Q: What does r2SCAN meta-GGA give for PtAgZn6 (P-6m2)?
A: The density of states within about 0.2 eV of the Fermi level is 0.278 states/eV per atom.

Q: What does GW (G₀W₀@HSE06) give for V2O5 (P-1) (at 12 gigapascals)?
A: The calculated band gap is 3.1 eV.
In the lab, V2O5 (Pmmn) at ambient pressure shows a band gap of 2.34 eV.

Task: estimate the MACE-MPA-0 (machine-learned potential) result for Sr4Pd3PtAs4 (C2).
Answer: bulk modulus 62 GPa

Q: What does PET-OMat-S (machine-learned potential) give for In3Mg2 (R-3m)?
A: The volume is 25 Å³/atom.

Q: What does r2SCAN meta-GGA give for MoCs2Cl5 (P4/mmm) (remark: not the ground state; without LO-TO splitting)?
A: The highest zone-center phonon is 287 cm-1.

Q: What does r2SCAN meta-GGA give for wurtzite InAs (P63mc) (ε_[0001] = +0.8%, uniaxial)?
A: The lattice constant a is 4.303 Å, the lattice constant c is 7.140 Å, the density is 5.503 g/cm³, the mean distance to the nearest neighbour is 2.645 Å, the shortest distance from As to its first shell of neighbours is 2.645 Å and the longest distance from As to its first shell of neighbours is 2.663 Å.
Experiment gives unstrained InAs (sphalerite, F-43m) a density of 5.66 g/cm³. Experiment gives unstrained InAs (wurtzite, P63mc) a = 4.274 Å.

Q: What does DFT (PBEsol) give for MgCa2S3 (P-3m1)?
A: The elastic Debye temperature is 478.5 K.

Q: What does HSE06 hybrid DFT give for HgCd4STe4 (R3m)?
A: The formation energy is -0.5 eV/atom.